DFT results

PET-OMat-S (machine-learned potential) gives HfZrCr3N5 (hafnium zirconium chromium nitride) [Imm2] a lowest optical phonon frequency at Γ (imaginary shown as negative) of -91.94 1/cm.